TaMoSe4 (tantalum molybdenum selenide), 2D sheet; PBE+rVV10L; electron work function: 5.43 eV
trigonal Y3Sc2AlN6 (yttrium scandium aluminum nitride) [P3m1, no. 156], -2.4% uniaxial strain along [11-20]; PBE; cell parameter a: 3.304 Å; lattice parameter c: 16.10 Å; D_calc: 5.190 g/cm3; mean nearest-neighbor separation: 2.276 Å; distance from scandium to the closest atom in its first coordination shell: 2.273 Å; distance from Sc to its farthest first-shell neighbor: 2.332 Å